HfNbMoN3 (P312); BEEF-vdW; volume 11.0 Å³/atom